Computed values

CdIn2O4 [#141], C atom occupying an O lattice site (C_O), 1 in 16; PBEsol; total magnetic moment per cell 2.099 μ_B; max. atomic spin moment m_s 0.682 μ_B
SiO2 [R-3], Ga substituting for Si, 1 in 12; r2SCAN; total magnetic moment per cell 1 μ_B; max. atomic spin moment m_s 0.312 μ_B